crystal, system, theory, remark, result
Si₀.₅Ge₀.₅(100)-(2×1) slab with every dimer atom bonded to a single H, "etch step (*Ge)(*Si)SiH2 + H(g) → (*Si)SiH3 + *Ge• (H• breaking the Si-Ge back bond, from the Si side; once the site has reacted with 1 H2), Si site starting with two Si–H bonds (1.49, 1.49 Å), one Si–Si bond (2.35 Å) and one Si–Ge bond (2.39 Å), 1.22 nm² periodic cell", r²SCAN+rVV10, one random arrangement of the alloy, length of the newly formed Si-H bond in the product 1.50 Å
"Si(111), with one H on each top Si atom", "etch step (*Si)GeHF2 + HF(g) + H2O(g) → *SiH + GeHF3(g) + H2O(g) (HF breaking the last Ge-Si back bond, with H2O as the proton's relay), 1.15 nm² cell", r²SCAN+rVV10, -, length of the newly formed Si–H bond in the product 1.49 Å
α-cristobalite SiO2(101) with 4.9 single silanols per nm², "reaction O-SiH2(NEt2)* → O-SiH3* + EtN=CHMe (β-hydride elimination; following O-H* + SiH2(NEt2)2 → O-SiH2(NEt2)* + HNEt2; the grafted Si is bonded to one O of the surface), 1.63 nm² cell", r²SCAN+rVV10, -, Si-H bond length of the newly formed bond in the product 1.48 Å